{"compound": "MoSSe", "system": "two-dimensional (2D) nanosheet, in-plane uniaxial ε = +0.75%, ⊥ shortest lattice translation", "method": "HSE06@PBE", "remark": "doubtful", "IP [eV]": 6.2}